Simulation summary

compound, case, theory, remark, result
3C-SiC, "gold at the silicon position, energetically preferred configuration in each charge state", DD-r2SCAN, the spin is unsure; not checked against measurements, "defect relaxation volume for q = 0 8.8 Å³; formation energy sensitivity to equibiaxial tensile strain in the (001) plane for the defect with charge 0, ∂E_form/∂ε -174 meV/%; strain coefficient of the formation energy for uniaxial stress along [110], tension positive, charge state q = 0 -92 meV/%"
baddeleyite-type HfO2, "magnesium–niobium complex (Mg_Hf–Nb_Hf), energetically preferred configuration in each charge state", r2SCAN, not checked against measurements, relaxation volume in charge state -2 with the Fermi level at the valence band maximum 1.8 Å³; relaxation volume in charge state -2 with the Fermi level at the conduction band minimum 0.1 Å³